Simulation summary

crystal, system, functional, remark, result
amorphous SiO₂ with 4.1 OH/nm², "SiH2I2 adsorbed on a full inhibitor layer of (dimethylamino)trimethylsilane (bound by SiMe3(NMe2) + H* → SiC3H9* + C2H7N; 2.8 per nm²), surface cell area 1.45 nm², p = 10 Pa", transition-state theory on HSE06-D3(BJ)//r²SCAN+rVV10, not checked against measurements; one patch of a glass that a learned potential made; the slab has a lower form; with estimated vibrations, "log10 of the equilibrium fractional coverage by the intact molecule, ignoring reactions (400 °C) -9.3"
amorphous Al₂O₃ with 7.2 OH/nm², "H2 adsorbed on a full inhibitor layer of (dimethylamino)dimethyl(octyl)silane (bound by SiMe2(nOct)(NMe2) + H* → SiC10H23* + C2H7N; 2.7 per nm²), surface cell area 1.11 nm², p = 10 Pa", transition-state theory on HSE06-D3(BJ)//r²SCAN+rVV10, r2SCAN+rVV10 missed its lab check on layers' densities and losses; includes a surface proton's move; one patch of a glass that a learned potential made; the slab has a lower form, "log10 of the equilibrium fractional coverage by the intact molecule, ignoring reactions (250 °C) -8.2"
amorphous HfO₂ with 6.7 OH/nm², "(cyclopentadienyl)tris(dimethylamido)hafnium adsorbed on a full inhibitor layer of 1-octanethiol (bound by OctSH + OH* → C8H17S* + H2O; 4.2 per nm²), less one molecule per cell,, surface cell area 1.19 nm², p = 10 Pa", transition-state theory on r²SCAN+rVV10, not checked against measurements; one patch of a glass that a learned potential made; with estimated vibrations, "log10 of the equilibrium fractional coverage by the intact molecule, ignoring reactions (250 °C) -7.4"
OH-terminated a-MoO₃ (4.1 OH/nm²) as a model for molybdenum native oxide, "MoCl5 adsorbed on a full inhibitor layer of (dimethylamino)trimethylsilane (bound by SiMe3(NMe2) + H* → SiC3H9* + C2H7N; 2.7 per nm²), surface cell area 1.46 nm², p = 10 Pa", transition-state theory on optB88-vdW//r²SCAN+rVV10, "not checked against measurements; a surface atom is drawn up, over an unknown barrier; one patch of a glass that a learned potential made; with estimated vibrations", "log10 of the equilibrium fractional coverage by the intact molecule, ignoring reactions (400 °C) -7.9"